According to HISS, the scandium–vacancy complex (Sc<sub>Si</sub>–V<sub>Si</sub>) in 4H-silicon carbide (hk configuration on Si sites, total magnetic moment 3 μ_B for q = -2 and 2 μ_B for q = -3) (remark: the same atoms are lower as another defect; the spin is unsure; the pair isn't bound at some charges; such barriers missed their lab check, and real ones can be far lower) has an electron capture barrier from Marcus theory (initial charge state -2) of 0.02 eV.
At the HISS level, rhenium replacing gallium (Re<sub>Ga</sub>) in monoclinic gallium oxide (Ga site, CN = 4 (O), d<sub>avg</sub> = 1.84 Å, M = 0 μB (q = +4), 1 μB (q = +3), metastable at q = +3) (remark: one vibration describes it poorly; such barriers missed their lab check, and real ones can be far lower) shows an electron capture barrier from Marcus theory (initial charge state +4) of 0.87 eV.